Computed values

Task: estimate the r²SCAN+rVV10//rev-vdW-DF2 result for the reaction SiFI* → SiI* + F* on Si-terminated ZrSi2(021) (axes c < a < b) (remark: not checked against measurements).
Answer: energy of reaction with all species adsorbed separately -0.40 eV

Task: estimate the HSE06 (partly with r²SCAN force constants) + T-matrix and Boltzmann transport result for Ca on In's site in bixbyite In2O3 (space group Ia-3) (C2-symmetric In site, charge -1, no free-carrier scattering, 1e20 defects/cm³) (remark: the same calculation in r2SCAN missed its lab check on dopants that give free carriers; the defect's scattering is probably a little low).
Answer: lattice thermal conductivity at 300 K with defect scattering from force-constant changes only 12.4 W/(m K)

Task: estimate the transition-state theory on optB88-vdW//r²SCAN+rVV10 result for the reaction Hf(NMe2)4 → Hf(NMe2)3* + NMe2* (Hf(NMe2)4 = tetrakis(dimethylamido)hafnium) at a full inhibitor layer of pyridine (bound by pyridine → C5H4N* + ½ H2; 4.6 per nm²) on clean Mo(110) (1.54 nm² surface unit cell, gas-phase pressure of 10 Pa) (remark: not checked against measurements; a higher saddle may lie on the way; with estimated vibrations).
Answer: base-10 logarithm of the per-site net rate in s⁻¹ at 150 °C, assuming no competing reactions -42.4, base-10 logarithm of the per-site net rate in s⁻¹ at 250 °C, assuming no competing reactions -35.5 and base-10 logarithm of the per-site net rate in s⁻¹ at 350 °C, assuming no competing reactions -30.8

Q: What does ωB97M-V/SMD//B3LYP-D4 give for OH⁻-induced splitting of In(OH)2(H2O)-OIn(OH)2(H2O) (In2O3 model cluster) at its In–O bond under aqueous conditions (hydrolytic pathway, 1 M etchant, 3 added explicit waters) (remark: this method missed its lab check; includes the metal's uptake of water; the metal may hold too few waters; forms with a further bridge, which can be much lower, were left out)?
A: The E_elec(RC) rel. to isolated reactants is -149.8 kJ mol⁻¹, the TS electronic energy relative to free reactants (In-O bond breaking) is -117.3 kJ mol⁻¹ and the ΔEel(separated reactants → product complex) is -118.1 kJ mol⁻¹.

Q: What does RPA@PBEsol//r²SCAN+rVV10 give for H2S adsorbed on Si(111), with one H on each top Si atom (coverage 0.87 per nm², intact) (remark: not checked against measurements)?
A: The adsorption energy (negative if bound) is -0.09 eV.

Q: What does transition-state theory on r²SCAN+rVV10 give for the reaction IiPr → C9H15N2* + H* (by C-H scission; IiPr = 1,3-diisopropylimidazol-2-ylidene) on clean W(110) (1.13 nm² surface unit cell, gas-phase pressure of 10 Pa) (remark: this method missed its lab check on sticking probabilities)?
A: The activation energy for reaction out of the adsorbed state from the Arrhenius equation at 250 °C is 0.40 eV, the log10 of the forward prefactor in s⁻¹ at 250 °C, with the adsorbed state as the initial state is 12.6, the log10(k/s⁻¹) from the adsorbed state at 250 °C is 8.8, the lg(k_rev/s⁻¹), T = 250 °C is 3.8 and the log10 of the reactive sticking probability at 250 °C is 0.0.

Task: estimate the r²SCAN-D4//ωB97X-D3(BJ) result for the vapor-phase elimination of atomic I from CClI3 to give CClI2 (remark: not checked against measurements).
Answer: BDE(0 K) 1.36 eV

Q: What does rev-vdW-DF2//r²SCAN+rVV10 give for the reaction RuO4 → RuO3* + O* at a full inhibitor layer of 3-hexyne (bound by hexyne → C6H9* + ½ H2; 3.2 per nm²), less one molecule per cell, on clean Ru(0001) (1.57 nm² supercell) (remark: not checked against measurements; from a constrained structure, not a true saddle)?
A: The ETS relative to the separated reactants is -2.93 eV, the activation energy from the adsorbed state is 0.33 eV and the ETS(inhibited) − ETS(uninhibited), each at its best site is 1.61 eV.

Task: estimate the DFT-r2SCAN result for H at an interstitial site in 4H-SiC (total spin moment of 1 μB in the 0 charge state and 0 μB in the -1 charge state, with a metastable structure in the -1 charge state) (remark: one charge is never the lowest (negative U); from an extrapolated curve; such barriers missed their lab check, and real ones can be far lower).
Answer: classical barrier to hole trapping by the defect in charge state -1, from configuration-coordinate curves 0.05 eV

Q: What does RPBE ΔSCF on r²SCAN+rVV10 geometries give for an O atom (bonded to C, and to 2 Ir of the surface) of intact adsorbed HCHO on clean Ir(111) (coverage = 0.98/nm2) (remark: at best metastable, as a reacted form is lower)?
A: The oxygen 1s electron binding energy below the Fermi level after calibration against a single experimental peak is 530.63 eV.

Task: estimate the PBEsol on r²SCAN+rVV10 geometries result for an Al_Hf + V_O complex at the (110)-plane 180° domain wall in Pca2₁ orthorhombic HfO2 (with the tetragonal pattern reversed and the polar layers in register, charge +1, defect at (0, 0, 0) and (0.25, -0.25, 0.25) of the non-polar parent's cell, 3-fold O site, one defect per 73 Å² of wall) (remark: not checked against measurements; uncorrected for its images' field, which can attract the wall).
Answer: E_bind (defect–wall, positive when attractive) 0.736 eV and magnitude of the defect energy difference between the two domains 0.000 eV

Task: estimate the r²SCAN+rVV10 result for an Rh(100) substrate with a pseudomorphic Zn coating (2 ML).
Answer: E_vac − EF 4.43 eV, minimum interatomic distance between the first monolayer and substrate Rh 2.60 Å, Bader atomic charge averaged over the first layer 0.23 e and abs(ms) per atom in the topmost layer, Hirshfeld partitioning 0.00 μ_B

Task: estimate the HSE06 ΔSCF result for an O atom (bonded to 2 Si at 1.60 to 1.62 Å with an angle of 116°; 2.6 Å from the defect's centre; 4.1 Å into the amorphous Si2N2O from the interface) at a Si dangling bond (backed by two N and one O) with added OH (charge 0; 3.9 Å into the amorphous Si2N2O from the interface) in a stack of Si2N2O on (001)-oriented Si (remark: atoms' shifts narrowly missed their lab check; one small model of the interface).
Answer: O 1s XPS peak shift toward higher binding energy from the average position inside the amorphous Si2N2O before the defect is introduced 0.74 eV

Task: estimate the rev-vdW-DF2 result for Ti(cyclo[CCHCHCHCH])(CH3)2Cp adsorbed on Si-terminated C49-TiSi2(021) (axes a < c < b).
Answer: smallest bond length between C of the adsorbate and Si of the surface 1.90 Å, smallest bond length between C of the adsorbate and Ti of the surface 2.66 Å, r_max(Ti–C), adsorbate-internal bonds 2.50 Å and longest C-C bond length in the adsorbate 1.45 Å

Task: estimate the PBEsol ΔSCF on r²SCAN geometries result for an N atom (bonded to 5 Ta at 2.07 to 2.34 Å; 2.3 Å from the defect's centre; 4.0 Å into the electrode from the electrode's outer plane) at interstitial O (3.3 Å into the electrode from the electrode's outer plane) in a stack of amorphous Al2O3 between TaN(001) electrodes with 4.8 more O per nm² (remark: atoms' shifts narrowly missed their lab check; one small model of the interface; the stack has a lower, rebuilt form; includes a wider rearrangement of the stack).
Answer: change in the same atom's N 1s binding energy on introducing the defect -1.02 eV, initial-state term of ΔEB(N 1s) relative to the same atom in the defect-free model -1.03 eV and contribution of final-state screening to the nitrogen 1s XPS shift compared with the same atom without the defect 0.01 eV

Q: What does transition-state theory on HSE06-D3(BJ)//r²SCAN+rVV10 give for the reaction [C4H9O3P]H* + MoCl5 → [C4H9O3P]MoCl4* + HCl at a full inhibitor layer of butylphosphonic acid (bound by BuPO3H2 + OH* → PC4H10O3* + H2O; 3.4 per nm²) on amorphous SiO2 with 4.1 OH per nm² (1.45 nm² cell, gas at 10 Pa) (remark: not checked against measurements; a chelated product may be lower; an unconfirmed saddle; one patch of a glass that a learned potential made; the slab has a lower form; with estimated vibrations)?
A: The base-10 logarithm of the per-site net rate in s⁻¹ at 250 °C, assuming no competing reactions is -0.1, the base-10 logarithm of the per-site net rate in s⁻¹ at 400 °C, assuming no competing reactions is -0.2 and the base-10 logarithm of the per-site net rate in s⁻¹ at 550 °C, assuming no competing reactions is -0.2.